Calculated properties

| formula | symmetry | system | functional | remark | result |
|---|---|---|---|---|---|
| CdCa2O3 | #63 | - | HSE06 hybrid DFT | - | magnetization M 0.00 Bohr magnetons per atom |
| CdIn4As4Se | R3m | interstitial H | a hydrogen-like model (on r²SCAN+rVV10's band mass) | a hydrogen-like estimate | depth ΔE of the deepest defect level from the closer of Ec and Ev 0.00 eV; donor ionisation energy (EC − ED) 0.00 eV |
| NiSc8Al7F48 | R-3 | - | r2SCAN meta-GGA | - | volumetric mass density 3.04 g/cm3; decomposition energy ΔEd (compound minus competing phases) 7 meV/atom; energy of cohesion 5.57 eV/atom |
| CdCs2Te2(1 2 0) | #72 | - | r²SCAN+rVV10 | - | surface energy γ 0.23 J/m^2 |